Computed values

* amorphous-phase InGaZnO4, Zn atom (bonded to 4 O; 3.39 Å from the defect) at interstitial H (charge +1; as a hydroxyl; nearest metals Ga at 2.4 Å, Zn at 2.6 Å, Ga at 2.6 Å, Ga at 3.1 Å and Zn at 3.1 Å): HSE06 on r2SCAN geometries (remark: such values missed their lab check; a learned potential made the glass; the sign means little, as η is near 1) quadrupole coupling C_Q of ⁶⁷Zn -36.5 MHz